Simulation summary

amorphous SiO2 with 4.1 F per nm², ligand transfer F* + Hhfac → hfac* + HF, which hands hfac to a top Si atom (originally bonded to 3 O and 1 F), 1.45 nm² cell
functional: rev-vdW-DF2//r²SCAN+rVV10
remark: not checked against measurements; one patch of a glass that a learned potential made
initial-state adsorption energy E_ads (negative values indicate binding): -0.54 eV
energy of reaction between the separated reactants and the separated products: 0.87 eV
reaction energy from the separated reactants to the adsorbed products, before desorption: 0.58 eV
product desorption energy: 0.29 eV

Si(100)-(2×1) surface with every surface dimer terminated by one Cl per atom, etch step Cl2(g) → Cl (held as an anion, near the surface but with no covalent bond to it) + Cl (on the site's own Si and its neighbour Si), with the surface's Si-Si (the named bond) parted (the first reaction of Cl2 near the Si-Si dimer bond of (*Ge)2(*SiCl)SiCl; Ge in place of two of the site's Si neighbours), A = 1.18 nm² per surface cell
functional: HSE06-D3(BJ)//r²SCAN+rVV10 with a ωB97M-V cluster correction
remark: not checked against measurements
initial-state adsorption energy E_ads (negative values indicate binding): -0.18 eV
product energy with respect to the separated reactants: 0.10 eV